Computed values

DFT (PBE) gives a (10-10) thin film of NbN (niobium mononitride) (approx. thickness 8 Å, Zr instead of the outermost Nb) an average nearest-neighbor distance of 2.180 angstrom, a thickness between the outermost atoms of 6.662 angstrom and a distance from a substituted site to the nearest host atom in the film of 2.178 angstrom.
PET-OMat-S (machine-learned potential) gives Cd2SeS (space group P-4m2) a cell volume per atom of 28.0 Å³ per atom.